Calculated properties

AgGaS2 (I-42d), on the lattice of AgGaSe2
functional: GLLB-SC
CBM effective mass: 0.16 mₑ

fluorite-type barium fluoride, +3% uniaxial strain along [110], other dimensions held
functional: GGA-PBEsol
CBM effective mass: 0.49 mₑ

GaAlN₂ (R3m)
functional: GGA-PBE
CBM effective mass: 0.22 mₑ

rock-salt barium telluride, +1.5% uniaxial strain along [110], other dimensions held
functional: PBE+D3(BJ)
remark: doubtful
CBM effective mass: 0.38 mₑ